Calculated properties

- CaBaNH in #186: G0W0+BSE binding energy of the lowest zero-momentum exciton 0.448 eV, photon energy of the first optically allowed exciton resonance 2.452 eV